Computed values

We ran DFT-PBE on VWGe2Si2(010) [Cmmm] (8.0 Å film) and found that its mean distance to the nearest neighbour is 2.554 Å, its distance between the film's outermost nuclei is 7.183 Å and its shortest distance between two atoms is 2.413 Å.
When PbSiGe2(100) [Pmn21] (8.4 Å film) is calculated with DFT-PBE, the mean distance to the nearest neighbour is 2.512 Å, the distance between the film's outermost nuclei is 7.372 Å and the shortest distance between two atoms is 2.396 Å.